Computed values

Calculations on CuMg2GaSe4 in No. 121 with DD-r2SCANH with spin-orbit coupling yield a theoretical band gap of 2.55 eV.
Calculations on Li4Co3Sn3Nb2O16 in No. 8 with r2SCAN+U yield a theoretical band gap of 2.47 eV.
Calculations on Li2NiSn2 in I41/amd with r2SCAN yield a theoretical band gap of 0.00 eV.
With HSE06, we obtain for Bi2SnTe4 in No. 166 (remark: without spin-orbit coupling) a theoretical band gap of 0.66 eV.
Calculations on Ca2HgZnSe4 in No. 121 with HSE06 yield a theoretical band gap of 2.04 eV.
Calculations on Ag2CdSnSeS3 in No. 8 with DD-r2SCANH with spin-orbit coupling yield a theoretical band gap of 1.29 eV.
Calculations on AgZn2GaS4 in No. 82 with TASK yield a theoretical band gap of 2.64 eV.
With r2SCAN, we obtain for Cs3FeBr5 in No. 140 a theoretical band gap of 0.88 eV.
With HSE06, we obtain for MgMnTe2 in No. 115 a theoretical band gap of 3.25 eV.
With HSE06, we obtain for rhombohedral K2Sn2O3 a theoretical band gap of 1.78 eV.
Calculations on chalcopyrite CdSiAs2 in No. 122 with r2SCANh yield a theoretical band gap of 1.61 eV. As measured, it has a band gap of 1.55 eV (chalcopyrite, at Γ).
With HSE06, we obtain for Nd2O2(CO3) in No. 63 (remark: 4f levels left out) a theoretical band gap of 5.54 eV.